Calculated properties

Calculations on ligand exchange in water ([Co(H$_2$O$_2$)(O$_2$)(H$_2$O)$_4$]⁺ + HO$_2$⁻ ⇄ [Co(HO$_2$)(H$_2$O$_2$)(O$_2$)(H$_2$O)$_3$] + H$_2$O) (ligand, in any protonation state: peroxide) with ωB97M-V/SMD//B3LYP-D4 with 12 explicit outer waters (remark: this method missed its lab check; the method's mean absolute error on like measurements is 1.8 log units; a ligand is largely a radical, so the oxidation state is only formal) yield a decadic logarithm of the complexation constant at 25 °C of 1.9 and a ΔG° of reaction at 25 °C of -10.6 kJ mol⁻¹.